Simulation summary

## HfNbGaC (P-6m2)
AM05 results
formation energy per atom: -0.73 eV/atom

## radium cadmium phosphide (RaCd2P2) (P-3m1)
DFT (PBEsol) results
formation energy per atom: -0.54 eV/atom

## intermetallic NbRu2Ag (P4/mmm)
optB88-vdW results
remark: doubtful: it includes the strain energy of another functional's geometry
formation energy per atom: 0.11 eV/atom

## Hg4STe3 (R3m)
r2SCAN meta-GGA results
formation energy per atom: -0.16 eV/atom

## Hg2Zn3Se3Te2 (Cm)
r2SCAN meta-GGA results
formation energy per atom: -0.50 eV/atom

## B7NP6 (R3m)
r2SCAN meta-GGA results
formation energy per atom: -0.39 eV/atom

## NbIr (P2/m)
SCAN results
formation energy per atom: -0.66 eV/atom

## RbCaSbBr6 (P-31m)
r2SCAN meta-GGA results
formation energy per atom: -1.59 eV/atom

## In4Sb3PS4 (Cm)
PET-OMat-S (machine-learned potential) results
remark: doubtful: it relaxed to a cell whose proportions differ from the given one's by over 8%
formation energy per atom: -0.31 eV/atom

## Tl3SbF6 (R3)
HSE06 hybrid DFT results
formation energy per atom: -2.05 eV/atom

## intermetallic Nb4Co3Ni3Ga2 (Pm)
r2SCAN meta-GGA results
formation energy per atom: -0.24 eV/atom

## tin zinc sulfide (SnZnS2) (P63mc)
DFT-LDA results
remark: doubtful: it includes the strain energy of another functional's geometry
formation energy per atom: -0.53 eV/atom

## C5H10F6N2O4Se2 (P21/c)
vdW-DF-cx results
remark: doubtful: it includes the strain energy of another functional's geometry
formation energy per atom: -0.56 eV/atom

## cesium rubidium cobalt oxide (Cs2RbCoO6) (Fm-3m)
r2SCAN meta-GGA results
formation energy per atom: -0.89 eV/atom

## ruthenium titanium nickel germanide (RuTi3Ni4Ge4) (P3m1)
PET-OMat-S (machine-learned potential) results
formation energy per atom: -0.31 eV/atom

## tin palladium selenide (Sn6PdSe2) (P-62m)
DFT-LDA results
remark: doubtful: it includes the strain energy of another functional's geometry
formation energy per atom: -0.11 eV/atom

## ScGe2BiTe5 (P3m1)
rev-vdW-DF2 results
formation energy per atom: -0.43 eV/atom

## NbSn2Te3SSe2 (Cm)
optB88-vdW results
formation energy per atom: -0.43 eV/atom

## C5H13Cl3N2Cd (P21)
rVV10 results
formation energy per atom: -0.41 eV/atom

## silver copper bromide (AgCuBr6) (R-3)
SevenNet-l3i5 (machine-learned potential) results
remark: doubtful: it relaxed to a cell whose proportions differ from the given one's by over 8%
formation energy per atom: -0.16 eV/atom

## Fe2Co5 (R-3m)
r2SCAN meta-GGA results
formation energy per atom: 0.00 eV/atom

## Pd5Cu4Ge2Sb (P3m1)
r2SCAN meta-GGA results
remark: doubtful: it includes the strain energy of another functional's geometry
formation energy per atom: -0.21 eV/atom

## Sc6RuS2 (P-62m)
SCAN results
remark: doubtful: it includes the strain energy of another functional's geometry
formation energy per atom: -0.99 eV/atom

## FeCoNi3 (Imm2)
r2SCAN meta-GGA results
formation energy per atom: -0.06 eV/atom